DFT results

1. SiO2 on strained Si0.75Ge0.25(110), lattice-matched in-plane to Si, Si dangling bond (backed by three Si, a centre of the Pb family) near the interface, 0.7 Å into the Si0.75Ge0.25 from interface 2, total charge 0, reaction: Si• + HF → Si-F + H: LC-ωPBE (remark: one path at one site in one model; not checked against measurements) E(separated products) − E(separated reactants) 0.44 eV
2. a Ge dangling bond (backed by two O and one Ge) near the interface of GeO2 on Ge(001) (model 2), 1.1 Å into the amorphous GeO2 from interface 1, total charge 0, reaction: Ge• + HCl → Ge-Cl + H: HSE06 (remark: one path at one site in one model; may include a change elsewhere in the stack; not checked against measurements) E(separated products) − E(separated reactants) 1.29 eV
3. C adatom with one dangling bond and three Si back-bonds, positioned over a second-layer C, near the 4H-SiC/SiO2 interface on the polar faces, 0.5 Å into the amorphous SiO2 from interface 1, the Si face, (0001), of 4H-SiC against SiO2, total charge 0, reaction: C• + H2 → C-H + H: HSE06 (remark: one path at one site in one model; this method missed its lab check) E(separated products) − E(separated reactants) -0.12 eV
4. a Ga dangling bond (backed by three N) near the interface of SiO2 on the polar faces of GaN, 0.7 Å into the GaN from interface 1, the Ga face, (0001), of GaN against SiO2, total charge 0, reaction: Ga• + HF → Ga-F + H: RPBE (remark: one path at one site in one model; not checked against measurements) E(separated products) − E(separated reactants) 1.18 eV
5. an N dangling bond (backed by two Si) near the interface of Si3N4 on Si(001), 3.5 Å into the amorphous Si3N4 from interface 2, total charge 0, reaction: N• + H2 → N-H + H: HISS (remark: one path at one site in one model; not checked against measurements) E(separated products) − E(separated reactants) -0.42 eV
6. N DB with three Ga back bonds near the Si3N4/GaN interfaces on the polar faces, 0.9 Å into the GaN from interface 2, the N face, (000-1), of GaN against Si3N4, total charge 0, reaction: N• + H2 → N-H + H: HSE06 (remark: one path at one site in one model; not checked against measurements) E(separated products) − E(separated reactants) -0.21 eV
7. a Ge dangling bond (backed by two Si and one Ge) near the interface of SiO2 on relaxed Si0.25Ge0.75(001), 1.4 Å into the Si0.25Ge0.75 from interface 1, total charge 0, reaction: Ge• + HCl → Ge-Cl + H: RPBE (remark: one path at one site in one model; not checked against measurements) E(separated products) − E(separated reactants) 2.24 eV
8. Ge dangling bond back-bonded to two Ge and one O near the Al2O3/Ge(001) interface, 0.3 Å into the Ge from interface 2, the lower (001) face of Ge against Al2O3, total charge 0, reaction: Ge• + HF → Ge-F + H: r2SCAN (remark: one path at one site in one model; not checked against measurements) E(separated products) − E(separated reactants) 1.68 eV